Simulation summary

With r²SCAN, we obtain for a regular Si-Si bond with added F near the interface of SiO₂ on Si₀.₇₅Ge₀.₂₅(001) strained to Si (1.6 Å deep in Si₀.₇₅Ge₀.₂₅, measured from interface 1) (remark: one site in one model; its depth differs with its charge; the same calculation in HSE06 missed its lab check) an ε(+1/-1) − E_VBM, Si₀.₇₅Ge₀.₂₅ of 0.31 eV.
Calculations on solid Cr(C7H8)(C7H5N) (C7H8 has SMILES Cc1ccccc1, C7H5N has SMILES N#Cc1ccccc1) (Pbca molecular crystal, 8 f.u. per primitive cell) with r2SCAN-D4//rev-vdW-DF2 (remark: the same calculation in rev-vdW-DF2 missed its lab check on differences between like compounds) yield a static sublimation energy without vibrational contributions of 103.7 kJ/mol, a Δ_subH at 298 K of 98.1 kJ/mol and a static sublimation energy (D4 dispersion term only) of 61.3 kJ/mol.
Calculations on an O atom (neighbours Zn at 1.87 Å (which has 3 O), Zn at 1.94 Å (4 O), Zn at 1.94 Å (5 O); 3.26 Å from the defect) at an O vacancy holding one H (charge -1; as H on metal; the missing O was bonded to 2 In and 2 Zn; nearest metals Zn at 1.7 Å, Zn at 2.0 Å, In at 2.1 Å, In at 2.1 Å and In at 3.1 Å) in amorphous In-Ga-Zn oxide (In:Ga:Zn = 1:1:2) with r²SCAN (remark: not checked against measurements; a learned potential made the glass; it may ionize in a larger cell; metals trap two of the electrons, and in HSE06 such forms are almost never as stable as charge +1; without the cell's charged background, about 0.2 eV higher per unit of positive charge; with the core hole its sign may differ) yield an initial-state oxygen 1s core-electron binding energy minus its mean value in the film without defects of -0.89 eV and an initial-state chemical shift of the O 1s XPS binding energy from the same atom's defect-free value of -0.89 eV.
With rev-vdW-DF2, we obtain for the elementary step RuF₃* → RuF₂* + F* at the Al/Ru-terminated (110) surface of RuAl (remark: this method puts whole depositions too far uphill) a reaction energy with each species adsorbed separately of -0.23 eV.
Calculations on the aqueous cleavage of the Ge-Si bond of GeH2-Si on an edge of a ten-atom cage cut from silicon and capped with H, as on a (100) face, with Si elsewhere (a cluster model of SiGe) by HF2⁻ (with 3 extra water molecules treated explicitly, 1 mol L⁻¹ etchant, direct pathway involving no adduct) with r2SCAN-D4/SMD//B3LYP-D4 (remark: this method missed its lab check; the change with temperature is unreliable; ωB97M-V's barriers for Ge and SiGe are far above those from measured etch rates) yield a log10 of the reaction rate per bond in 1/s from the Eyring equation at 80 °C with 1 M etchant of -10.8.
Calculations on gaseous Ir(MeCp)2 (name: bis(methylcyclopentadienyl)iridium) with binary-encounter-Bethe (BEB) theory on G0W0 levels//ωB97X-D3(BJ) (remark: not checked against measurements) yield a total electron-impact ionization cross section at 8 eV of 1.23 Å², a total electron-impact ionization cross section at 10 eV of 3.41 Å², a total electron-impact ionization cross section at 12 eV of 5.89 Å², a total electron-impact ionization cross section at 15 eV of 10.5 Å², a total electron-impact ionization cross section at 20 eV of 19.0 Å² and a total electron-impact ionization cross section at 30 eV of 30.6 Å².
With r²SCAN, we obtain for a H–Ga defect pair (Hᵢ–Ga_Al) in alpha-Al₂O₃ (space group R-3c) (spin-polarized, total moment 0 μB at charge state +1 and 1 μB at charge state 0, not the lowest-energy structure but a metastable one at charge state 0) (remark: one charge is never the lowest (negative U); this method missed its lab check) a trap level E_t − E_v (+/0) of 6.09 eV and a donor ionization energy (+/0) of 1.06 eV.
Calculations on an As dangling bond with one As, one Ga and one In back-bond near the Al₂O₃/As-terminated In₀.₅Ga₀.₅As(001) interface (1.4 Å into the In0.5Ga0.5As from interface 2, the lower As-terminated (001) face of In0.5Ga0.5As against Al2O3, total charge 0, reaction: As-H → H in one of that atom's back bonds) with HISS (remark: one path at one site in one model; the bonds that change differ from those named; not checked against measurements) yield an energy of the transition state relative to the neutral passivated site alone of 1.19 eV and an energy of the final state relative to the neutral passivated site alone of -0.48 eV.